amorphous InGaZnO4 quenched at 3 K/ps, In atom (neighbours O at 2.11, 2.12, 2.18 and 2.47 Å; H at 1.76 Å; nearest metal Zn at 3.30 Å; 1.76 Å from the defect) at an O vacancy holding two H (charge 0; as two H on metals; the missing O was bonded to 1 In, 1 Ga and 2 Zn; nearest metals Ga at 1.9 Å, Zn at 2.2 Å, In at 2.4 Å, Zn at 2.5 Å and Ga at 3.5 Å) by r2SCAN (remark: not checked against measurements; a learned potential made the glass; with the core hole its sign may differ) → initial-state ΔBE(In 1s) vs. the In mean in the defect-free film 0.14 eV, change in the atom's initial-state In 1s binding energy on introducing the defect -0.40 eV
amorphous SiO2 with 4.1 OH per nm², reaction O-H* + HfCp(NMe2)3 → O-Hf(C5H5)(NMe2)2* + HNMe2 (HfCp(NMe2)3 = (cyclopentadienyl)tris(dimethylamido)hafnium) at a full inhibitor layer of (dimethylamino)trimethylsilane (bound by SiMe3(NMe2) + H* → SiC3H9* + C2H7N; 2.8 per nm²), 1.45 nm² cell, gas at 10 Pa by transition-state theory on rev-vdW-DF2//r2SCAN+rVV10 (remark: not checked against measurements; from a constrained structure, not a true saddle; one patch of a glass that a learned potential made; the slab has a lower form; with estimated vibrations) → Arrhenius Ea of the reaction from the adsorbed state at 250 °C 2.53 eV, log k (base 10, k in s⁻¹) for the surface reaction from the adsorbed state at 250 °C -14.1, log10 of the reaction probability per impingement at T = 250 °C -29.2